Simulation summary

| compound | symmetry | system | theory | top of the occupied 4f states (r2SCAN+U) [eV] | lowest empty 4f level in r2SCAN+U [eV] |
|---|---|---|---|---|---|
| Tb$_{2}$CrSbO$_{7}$ | Imma | U: 5, valence: 3 | r2SCAN+U, with Tb³⁺ and U = 5 eV | -2.5 | 3.7 |
| Gd$_{3}$Y$_{13}$O$_{24}$ | P1 | U: 5, valence: 3 | r2SCAN+U, with Gd³⁺ and U = 5 eV | -4.4 | 7.4 |
| Li$_{3}$GdP$_{2}$ | P$\bar{3}$m1 | U: 5, valence: 3 | r2SCAN+U, with Gd³⁺ and U = 5 eV | -8.0 | 3.7 |